First-principles data

HCl on Si-terminated tetragonal WSi₂(112) with 8.0 preadsorbed Cl atoms per nm², in-plane cell area 1.24 nm² by rev-vdW-DF2 (remark: the surface itself rearranges; the layer rearranges into a lower form than its reference; the layer has a lower arrangement that the search missed; may include a further rebuilding of the surface) => internal Cl-H bond length of the adsorbate 1.30 angstrom
HCl adsorbed on Si-terminated IrSi(011) (axes b < a < c) precovered with 12.7 F per nm², 1.57 nm² cell by rev-vdW-DF2 (remark: the surface itself rearranges; the layer rearranges into a lower form than its reference; the layer has a lower arrangement that the search missed; the search may have missed a lower arrangement of the layer; may include a further rebuilding of the surface; the layer is metastable) => internal Cl-H bond length of the adsorbate 1.29 angstrom